Simulation summary

Compound & Symmetry & Case & Method & Remark & Result \\
\hline
rutile TiO2 & P42/mnm & vanadium (V, which isn't a vacancy) on Ti's site, net spin 0 μB at charge +1 and 1 μB at charge 0 & r2SCAN & depends on the cell's size; the host also self-traps holes; from an extrapolated curve; such barriers missed their lab check, and real ones can be far lower & Marcus hole-capture barrier, q = 0 0.04 eV \\
4H-SiC & - & complex formed by a S-for-C substitution and interstitial C, h configuration on the C sublattice, M(q = 0) = 0 μ_B, M(q = -1) = 1 μ_B & HISS & it has rearranged away from the named sites; from an extrapolated curve; such barriers missed their lab check, and real ones can be far lower & non-radiative electron-capture barrier by Marcus theory, starting from charge state 0 0.05 eV \\
rock salt MgO & - & Pt-for-Mg substitution, μ$_{tot}$(q = 0) = 2 μB, μ$_{tot}$(q = -1) = 1 μB & HSE06 & such barriers missed their lab check, and real ones can be far lower & non-radiative electron-capture barrier by Marcus theory, starting from charge state 0 0.01 eV; classical h⁺ capture barrier (CCD curve crossing, q$_{initial}$ = -1) 2.30 eV; Marcus hole-capture barrier, q = -1 1.84 eV \\
zinc blende SiGe & F$\bar{4}$3m & complex formed by a P-for-Ge substitution and a missing Si atom, ordered compound, not a random alloy, M$_{tot}$(q = +1) = 0 μB, M$_{tot}$(q = 0) = 1 μB & HISS & the carrier changes its orbital on the way; other motions may carry the capture; such barriers missed their lab check, and real ones can be far lower & non-radiative electron-capture barrier by Marcus theory, starting from charge state +1 1.53 eV \\
sapphire (Al$_2$O$_3$) & - & Ni in an interstitial position, μ$_{tot}$(q = +3) = 1 μB, μ$_{tot}$(q = +2) = 2 μB & DD-r2SCAN & the carrier changes its orbital on the way; such barriers missed their lab check, and real ones can be far lower & Marcus hole-capture barrier, q = +2 0.04 eV \\
monoclinic HfO2 & P21/c & Si on Hf's site next to W on Hf's site, net spin 1 μB at charge +3 and 0 μB at charge +2 & HSE06 & the same atoms are lower as another defect; the host also self-traps holes; from an extrapolated curve; such barriers missed their lab check, and real ones can be far lower & Marcus hole-capture barrier, q = +2 0.22 eV \\
zinc blende ZnSe & - & Se antisite on the Zn site, μ$_{tot}$(q = +1) = 1 μB, μ$_{tot}$(q = 0) = 0 μB & HISS & such barriers missed their lab check, and real ones can be far lower & non-radiative electron-capture barrier by Marcus theory, starting from charge state +1 1.44 eV; Marcus hole-capture barrier, q = 0 0.01 eV \\
cubic BAs & - & H in an interstitial position, μ$_{tot}$(q = +1) = 0 μB, μ$_{tot}$(q = 0) = 1 μB & HISS & such barriers missed their lab check, and real ones can be far lower & non-radiative electron-capture barrier by Marcus theory, starting from charge state +1 0.95 eV; classical h⁺ capture barrier (CCD curve crossing, q$_{initial}$ = 0) 0.89 eV; Marcus hole-capture barrier, q = 0 0.24 eV \\
zinc blende GaAs & F$\bar{4}$3m & complex formed by a N-for-As substitution and a missing As atom, μ$_{tot}$(q = +1) = 0 μB, μ$_{tot}$(q = 0) = 1 μB & DD-r2SCAN & one charge is never the lowest (negative U); such barriers missed their lab check, and real ones can be far lower & non-radiative electron-capture barrier by Marcus theory, starting from charge state +1 0.00 eV; classical h⁺ capture barrier (CCD curve crossing, q$_{initial}$ = 0) 0.08 eV; Marcus hole-capture barrier, q = 0 0.03 eV \\
ZnTe & F-43m & vacancy of Te, net spin 1 μB at charge +1 and 0 μB at charge 0 & r2SCAN & one charge is never the lowest (negative U); one vibration describes it poorly; from an extrapolated curve; such barriers missed their lab check, and real ones can be far lower & non-radiative electron-capture barrier by Marcus theory, starting from charge state +1 0.07 eV; classical h⁺ capture barrier (CCD curve crossing, q$_{initial}$ = 0) 0.14 eV; Marcus hole-capture barrier, q = 0 0.12 eV \\
C & Fd$\bar{3}$m & interstitial C, μ$_{tot}$(q = +1) = 1 μB, μ$_{tot}$(q = 0) = 0 μB & r2SCAN & the spin is unsure; may be a broken-symmetry spin state; the carrier changes its orbital on the way; such barriers missed their lab check, and real ones can be far lower & Marcus hole-capture barrier, q = 0 0.27 eV \\
diamond cubic Si & Fd$\bar{3}$m & complex formed by a substitutional Se atom and a substitutional Te atom, μ$_{tot}$(q = +2) = 0 μB, μ$_{tot}$(q = +1) = 1 μB & r2SCAN & such barriers missed their lab check, and real ones can be far lower & non-radiative electron-capture barrier by Marcus theory, starting from charge state +2 0.79 eV; Marcus hole-capture barrier, q = +1 1.25 eV \\
sphalerite-type CdTe & - & As-for-Te substitution, μ$_{tot}$(q = 0) = 1 μB, μ$_{tot}$(q = -1) = 0 μB & HISS & one charge is never the lowest (negative U); from an extrapolated curve; such barriers missed their lab check, and real ones can be far lower & non-radiative electron-capture barrier by Marcus theory, starting from charge state 0 0.83 eV; classical h⁺ capture barrier (CCD curve crossing, q$_{initial}$ = -1) 0.00 eV; Marcus hole-capture barrier, q = -1 0.01 eV \\
cubic Sc2O3 & Ia-3 & N on O's site, net spin 2 μB at charge +3 and 1 μB at charge +2 & DD-r2SCAN & one charge is never the lowest (negative U); such barriers missed their lab check, and real ones can be far lower & non-radiative electron-capture barrier by Marcus theory, starting from charge state +3 2.35 eV; Marcus hole-capture barrier, q = +2 0.01 eV \\
β-Si$_3$N$_4$ & - & complex formed by an Al-for-Si substitution and a missing N atom, N site with Si coordination number 3 and average bond distance 1.73 Å, supercell moment 0 μB for charge 0, 1 μB for charge -1 & HSE06 & such barriers missed their lab check, and real ones can be far lower & non-radiative electron-capture barrier by Marcus theory, starting from charge state 0 0.27 eV; classical h⁺ capture barrier (CCD curve crossing, q$_{initial}$ = -1) 2.20 eV; Marcus hole-capture barrier, q = -1 1.38 eV \\
sinoite (Si$_2$N$_2$O) & - & P-for-Si substitution, μ$_{tot}$(q = -1) = 0 μB, μ$_{tot}$(q = -2) = 1 μB & HISS & it has rearranged away from the named sites; one charge is never the lowest (negative U); other motions may carry the capture; one vibration describes it poorly; the carrier changes its orbital on the way; from an extrapolated curve; such barriers missed their lab check, and real ones can be far lower & Marcus hole-capture barrier, q = -2 1.78 eV \\
zircon-type ZrSiO$_4$ & - & missing O atom, μ$_{tot}$(q = +2) = 0 μB, μ$_{tot}$(q = +1) = 1 μB & DD-r2SCAN & one charge is never the lowest (negative U); other motions may carry the capture; one vibration describes it poorly; such barriers missed their lab check, and real ones can be far lower & non-radiative electron-capture barrier by Marcus theory, starting from charge state +2 0.14 eV \\
cubic Y$_2$O$_3$ & Ia$\bar{3}$ & Zr-for-Y substitution, 6-coordinate Y site, mean Y–O bond length 2.28 Å, spin-only moments 1 μB (charge 0) and 0 μB (charge -1), charge -1 in a higher-lying local minimum & r2SCAN & from an extrapolated curve; such barriers missed their lab check, and real ones can be far lower & non-radiative electron-capture barrier by Marcus theory, starting from charge state 0 0.21 eV \\
c-In$_2$O$_3$ & - & complex formed by a Hf-for-In substitution and a missing O atom, In site with O coordination number 6 and average bond distance 2.19 Å, supercell moment 0 μB for charge +3, 1 μB for charge +2 & HSE06 & the pair isn't bound at some charges; the host also self-traps holes; from an extrapolated curve; such barriers missed their lab check, and real ones can be far lower & Marcus hole-capture barrier, q = +2 1.19 eV \\
α-quartz SiO2 & P3221 & Ge on Si's site next to interstitial Na, net spin 0 μB at charge +1 and 1 μB at charge 0, in a metastable form at charge +1 & HISS & one charge is never the lowest (negative U); one vibration describes it poorly; the carrier changes its orbital on the way; from an extrapolated curve; such barriers missed their lab check, and real ones can be far lower & non-radiative electron-capture barrier by Marcus theory, starting from charge state +1 0.08 eV; Marcus hole-capture barrier, q = 0 0.80 eV \\
monoclinic ZrO2 & P21/c & Zn on Zr's site, net spin 1 μB at charge -1 and 0 μB at charge -2 & r2SCAN & one charge is never the lowest (negative U); from an extrapolated curve; such barriers missed their lab check, and real ones can be far lower & non-radiative electron-capture barrier by Marcus theory, starting from charge state -1 2.26 eV \\